When Ti_i⁰ in TiAlCuS4 (Imma) (vs. pure elements, 28 atoms/cell) is calculated with DFT-HSE06 (remark: doubtful: it includes the strain energy of another functional's geometry), the defect formation energy is -0.16 eV.